DFT results

[ωB97M-V//ωB97X-D3(BJ)] gas-phase dissociative ionization e⁻ + SiH(OEt)3 → Si(OEt)3⁺ + H + 2 e⁻ (remark: not checked against measurements): thermochemical reaction threshold ΔE(0 K) = 9.86 eV
[DFT-r2SCAN] H_i in a-In-Ga-Zn-O (In:Ga:Zn = 1:3:6), O-In1Zn2 sites, averaged (remark: a learned potential made the glass; not checked against measurements): ΔE relative to the O-site average, q = +1 = -0.38 eV